Computed values

| crystal | method | remark | standard deviation over sites beside voids of the energy as two hydroxyls less that as the whole molecule [eV] |
|---|---|---|---|
| one extra H2O molecule (intact or dissociated into two OH groups) in low-density a-InGaZnO4 (5.24 g/cm³) | r²SCAN | a learned potential made the glass; not checked against measurements, and a related check on crystals missed | 0.15 |
| H2O impurity (one molecule, intact or as two OH) in amorphous 3:2:1 In-Ga-Zn oxide | HISS | a learned potential made the glass; not checked against measurements, and a related check on crystals missed | 0.44 |